Calculated properties

crystal & space group & case & functional & remark & result \\
\hline
YCuTe2 & P3m1 & Te vacancy, site 1b at 1/3 2/3 0.75 & DD-RSH-CAM & further charges may be stable & trap level E_t − E_v (+2/0) 0.22 eV; trap depth E_c − E_t (+2/0) 0.98 eV \\
Sc3CrAl3Si2 & P-62m & - & r2SCAN + spin-orbit coupling & - & magnetocrystalline anisotropy K 0.015 MJ/m³; magnetocrystalline anisotropy energy 0.014 meV per magnetic atom \\
Y3Fe2Al3O12 garnet & - & 300 K & r2SCAN+U & - & lattice thermal conductivity κ_L for 100 nm grains 3.8 W/(m K); volumetric heat capacity at constant volume 2.66 MJ/(m³ K); heat-capacity-weighted anharmonic phonon linewidth as a percentage of frequency 1.6; cubic-to-harmonic force ratio in percent at classical thermal displacements 14 \\
monoclinic Sr5Si2N6 & C2/c & - & r2SCAN + spin-orbit coupling & - & Seebeck coefficient S of the undoped material in its most conductive direction at 900 K -442 uV/K; undoped Seebeck coefficient along the second-best conducting direction at 900 K -953 uV/K; thermoelectric power of the undoped crystal along its least conducting principal axis at 900 K -752 uV/K \\
rhombohedral Ba2Pt6CuSi & R-3m & - & r2SCAN & - & zz component of the Pt electric-field-gradient tensor in its principal axis system -26.5 ×10²¹ V/m²; Pt quadrupolar asymmetry parameter η_Q 0.96 \\
tetragonal La2Cu2O2TeS & P4mm & point defect Zr_La, 1b lattice site, (x, y, z) = (0.5, 0.5, 0.27), growth limit where this defect forms most easily & r2SCAN with HSE06 band edges & further charges may be stable & defect formation energy at the valence band maximum (q = +1) 0.33 eV \\
Rb2MgPaS4 & P2/m & - & r2SCAN+rVV10 & - & V/N 26.4 Å³ per atom \\
orthorhombic YMnFe & Imma & - & r2SCAN + spin-orbit coupling & - & magnetocrystalline anisotropy K 0.17 MJ/m³; magnetocrystalline anisotropy energy 0.029 meV per magnetic atom \\
monoclinic Na4NiRhO6 & C2 & - & r2SCAN & - & mean-field ordering temperature 181 K; magnon bandwidth 94 meV; exchange stiffness 0.19 pJ/m \\
Mg2HgF6 & P-31m & - & r2SCAN & - & Hg NQCC (absolute value) 6.99 MHz; maximum mercury nuclear quadrupole resonance (NQR) frequency 3.49 MHz \\
monoclinic Ba3Si4P6 & P2_1/m & - & r2SCAN + spin-orbit coupling & The undoped crystal's own electrons and holes change the coefficient by 10 μV/K or more up to 10¹⁹ per cm³ at 900 K, and the second set's often at heavier doping and lower temperature too. Those values hang on the gap, and on giving electrons and holes the same relaxation time. r2SCAN usually makes a gap too narrow. HSE06 gives these bands a gap of 1.08 eV & intrinsic σ/τ along the most conductive axis at 300 K 3.9e-06 ×10¹⁸ per Ω m s; undoped conductivity-to-relaxation-time ratio in the second most conductive principal direction at 300 K 1.6e-06 ×10¹⁸ per Ω m s; σ_3/τ (undoped, 300 K) 1.4e-06 ×10¹⁸ per Ω m s \\
ScP3O9 & Cc & at 300 K & r2SCAN & - & lattice contribution to the thermal conductivity 2.1 W/(m K); k_L (no isotope scattering) 2.1 W/(m K); lattice thermal conductivity κ_L for 100 nm grains 1.7 W/(m K); phonon thermal diffusivity 1.1 mm²/s; heat-capacity-weighted anharmonic phonon linewidth as a percentage of frequency 2.3 \\
In3NpBr7 & Cm & - & r2SCAN+rVV10 shifted to the HSE06 gap & - & n (λ = 589 nm, E at 3° to a) 2.04; real part of the refractive index for E ∥ b at 589 nm 2.20; RI at 589 nm (close to the ab-plane normal) 2.38 \\
F-43m SiGe(110) on I-42d CuGaSe2(110) & - & - & r2SCAN+rVV10 & - & interface dipole 0.17 eV \\
Mn2AlC & P63/mmc & - & r2SCAN + spin-orbit coupling & - & Mn orbital magnetic moment (spin quantization axis along c) 0.015 Bohr magnetons; μ_orb of Mn (spins ∥ a) 0.023 Bohr magnetons \\
orthorhombic La5IrSn2 & Pbam & 193Ir nuclear gamma resonance (NGR) spectrum & r2SCAN & - & Ir quadrupole splitting 7.65 mm/s; zz component of the Ir electric-field-gradient tensor in its principal axis system 49.6 ×10²¹ V/m²; Ir quadrupolar asymmetry parameter η_Q 0.08 \\
La3Mn4Sn4 & Immm & - & r2SCAN + spin-orbit coupling & - & magnetocrystalline anisotropy K 0.25 MJ/m³; magnetocrystalline anisotropy energy 0.11 meV per magnetic atom \\
Cs2RbHg2F7 & I4/mmm & - & r2SCAN & - & zz component of the Hg electric-field-gradient tensor in its principal axis system -6.64 ×10²¹ V/m²; Hg quadrupolar asymmetry parameter η_Q 0.00; Hg NQCC (absolute value) 62.1 MHz; maximum mercury nuclear quadrupole resonance (NQR) frequency 31.1 MHz \\
Ba2AuTeSe5 & Cmc21 & 197Au Mössbauer spectrum & r2SCAN+rVV10 & - & Au quadrupole splitting 2.67 mm/s; zz component of the Au electric-field-gradient tensor in its principal axis system 24.1 ×10²¹ V/m²; Au quadrupolar asymmetry parameter η_Q 0.52 \\
tetragonal Hf2Pd2AlSb & I-42d & point defect H_i & HSE06 & further charges may be stable & trap level E_t − E_v (+1/-1) 0.61 eV; trap depth E_c − E_t (+1/-1) 0.08 eV \\
rhombohedral NiPd2Cu & R-3m & - & r2SCAN + spin-orbit coupling & - & magnetocrystalline anisotropy K 0.14 MJ/m³; magnetocrystalline anisotropy energy 0.047 meV per magnetic atom; anisotropy field B_a 1.3 T \\
Ga2AsSb(001) contacted by Au3In & - & - & r2SCAN with HSE06 band edges & this method failed its lab check & electron injection barrier 0.25 eV; hole injection barrier 0.17 eV \\
tetragonal BaRhIrSi2 & I-4m2 & - & r2SCAN & - & zz component of the Ir electric-field-gradient tensor in its principal axis system 11.4 ×10²¹ V/m²; Ir quadrupolar asymmetry parameter η_Q 0.00; Ir NQCC (absolute value) 224 MHz; maximum iridium nuclear quadrupole resonance (NQR) frequency 112 MHz \\
monoclinic BiMnIn2S6 & P2_1/m & - & r2SCAN+rVV10 & - & root-mean-square displacement of bismuth atoms along a at 298 K 0.111 Å; Bi rms displacement from equilibrium along b, ⟨u_b²⟩^(1/2), at 298 K 0.107 Å; rms displacement of Bi along c at 298 K 0.135 Å; root-mean-square displacement of manganese atoms along a at 298 K 0.189 Å; Mn rms displacement from equilibrium along b, ⟨u_b²⟩^(1/2), at 298 K 0.105 Å; rms displacement of Mn along c at 298 K 0.113 Å \\